First-principles data

formula; space group; case; functional; remark; result
orthorhombic HfZrCuSi4 (hafnium zirconium copper silicide); Cmcm, no. 63; (001) face, 3.7 Å film; DFT (r2SCAN); -; density of states within about 0.2 eV of the Fermi level 0.435 states/eV per atom
orthorhombic Zr6N2O(001) surface; Pnnm, no. 58; 14.6 Å film; DFT (PBEsol); -; density of states within about 0.2 eV of the Fermi level 0.651 states/eV per atom
monoclinic HfZr3S6 (hafnium zirconium sulfide); C2/m, no. 12; -; DFT (PBEsol); -; "density of states within about 0.2 eV of the Fermi level 0.430 states/eV per atom; shear modulus (Hill average) 53.48 GPa; Young's modulus (Hill average) 133.2 GPa; Poisson's ratio (Hill average) 0.245; longitudinal speed of sound in a polycrystal 5.365 km/s; transverse speed of sound in a polycrystal 3.119 km/s"
tetragonal Nb-Pd-Au compound Nb5Pd4Au(110) surface; P4/mmm, no. 123; 5.9 Å film; DFT (PBEsol); -; density of states within about 0.2 eV of the Fermi level 0.805 states/eV per atom
cubic Ti-Ru-Rh-Zn compound TiRuRhZn(110) surface; F-43m, no. 216; 4.3 Å film; r2SCAN+SOC; -; density of states within about 0.2 eV of the Fermi level 0.884 states/eV per atom
monoclinic Au3Sn2Ge2 (gold tin germanide); C2/m, no. 12; (110) face, 11.3 Å film; r2SCAN+SOC; -; density of states within about 0.2 eV of the Fermi level 0.344 states/eV per atom
tetragonal Ta-Mo compound Ta3Mo5; I4mm, no. 107; -; hybrid DFT (HSE06); -; density of states within about 0.2 eV of the Fermi level 0.410 states/eV per atom
InBi2Te4; R-3m; sheet, 1 layer; vdW-DF-cx; -; density of states within about 0.2 eV of the Fermi level 0.515 states/eV per atom
cubic Ti-V-Mo-Co compound TiVMoCo; F-43m, no. 216; -; hybrid DFT (HSE06); -; density of states within about 0.2 eV of the Fermi level 0.300 states/eV per atom
V3CoNi2Si3; P3m1; (11-20) surface, 7.4 Å film; SOGGA; -; density of states within about 0.2 eV of the Fermi level 0.830 states/eV per atom
rhombohedral RbWCl6 (rubidium tungsten chloride); R-3m, no. 166; (11-20) face, 14.2 Å film; DFT (r2SCAN); -; density of states within about 0.2 eV of the Fermi level 1.435 states/eV per atom
tetragonal Ca-Co-Sn compound CaCo2Sn2(100) surface; I4/mmm, no. 139; 8.3 Å film; DFT (r2SCAN); -; "density of states within about 0.2 eV of the Fermi level 0.527 states/eV per atom; spin polarisation near the Fermi level -33.68 %; largest spin moment on one atom 1.872 μB"
Hf2SiAsTe2; P-4m2; -; HSE06+D3(BJ); -; density of states within about 0.2 eV of the Fermi level 0.193 states/eV per atom
orthorhombic Ca-Mg-Ag compound CaMg5Ag2(010) surface; Immm, no. 71; 8.7 Å film; r2SCAN+D3(BJ)-ATM; doubtful; density of states within about 0.2 eV of the Fermi level 0.548 states/eV per atom
tetragonal Ni-Cu-Zn compound NiCu2Zn3; P4/mmm, no. 123; -; DFT-LDA; -; density of states within about 0.2 eV of the Fermi level 0.329 states/eV per atom
Y-In compound YIn6; -; (100)-oriented film, about 10 Å thick, with Zn for the outermost In; DFT (PBEsol); -; density of states within about 0.2 eV of the Fermi level 0.660 states/eV per atom
Sc5SbSe5; -; (100)-oriented film, about 12 Å thick (on the ordered crystal's own axes); optB88-vdW; -; density of states within about 0.2 eV of the Fermi level 0.508 states/eV per atom
trigonal Mg-Y-Au compound Mg3Y2Au4(10-10) surface; P-3m1, no. 164; 12.3 Å film; MS0; doubtful: the cell's symmetry or starting geometry may have kept it from a lower structure; density of states within about 0.2 eV of the Fermi level 0.537 states/eV per atom
In3Sn; Pm-3m; (111) surface, 13.6 Å film; DFT-LDA; doubtful; density of states within about 0.2 eV of the Fermi level 0.552 states/eV per atom
tetragonal Nb-W compound Nb5W3; P4/mmm, no. 123; -; r2SCAN+SOC; -; density of states within about 0.2 eV of the Fermi level 0.839 states/eV per atom
BaCu2P2; P4/nmm; (100) surface, 8.5 Å film; DFT (PBEsol); -; density of states within about 0.2 eV of the Fermi level 0.434 states/eV per atom
tetragonal CaNiAsN(100) surface; P4/nmm, no. 129; 5.5 Å film; rVV10; -; density of states within about 0.2 eV of the Fermi level 0.371 states/eV per atom
tetragonal Ti-Fe-Rh compound Ti4FeRh(110) surface; P4/mmm, no. 123; 6.4 Å film; DFT (PBEsol); -; density of states within about 0.2 eV of the Fermi level 1.189 states/eV per atom
monoclinic Hf2ZrTiTe8 (hafnium zirconium titanium telluride); C2/m, no. 12; nanosheet, 1 layer; rVV10; -; density of states within about 0.2 eV of the Fermi level 0.338 states/eV per atom
tetragonal Sc-Ru-Pd compound Sc5RuPd4(110) surface; P4/mmm, no. 123; 9.1 Å film; vdW-DF-C09; doubtful; density of states within about 0.2 eV of the Fermi level 0.609 states/eV per atom
monoclinic Mn2VS4 (manganese vanadium sulfide); C2/m, no. 12; (001) face, 15.6 Å film; DFT (r2SCAN); -; "density of states within about 0.2 eV of the Fermi level 0.430 states/eV per atom; spin polarisation near the Fermi level 99.93 %; largest spin moment on one atom 4.159 μB"
Sr3ZnIn; Cmcm; -; v2-sregTM; -; density of states within about 0.2 eV of the Fermi level 0.629 states/eV per atom
tetragonal BaIrRhSi2 (barium iridium rhodium silicide); I-4m2, no. 119; (100) face, 4.1 Å film; DFT (PBEsol); -; density of states within about 0.2 eV of the Fermi level 0.475 states/eV per atom
tetragonal Mg-Ag-Cu compound Mg5Ag4Cu(110) surface; P4/mmm, no. 123; 9.1 Å film; DFT (r2SCAN); -; density of states within about 0.2 eV of the Fermi level 0.374 states/eV per atom
monoclinic La4GeSb(001) surface; P2_1/m, no. 11; 8.6 Å film; DFT-LDA; -; density of states within about 0.2 eV of the Fermi level 1.479 states/eV per atom
hexagonal ZrRhAs (zirconium rhodium arsenide); P-62m, no. 189; (10-10) face, 5.7 Å film; HSEsol; doubtful: the cells may differ in a second way, such as a distortion that only some of them made, so their differences needn't come from the stated change; density of states within about 0.2 eV of the Fermi level 0.620 states/eV per atom
monoclinic Sc-Ag-Ga compound Sc8AgGa2(110) surface; C2/m, no. 12; 13.3 Å film; DFT (PBEsol); -; density of states within about 0.2 eV of the Fermi level 1.298 states/eV per atom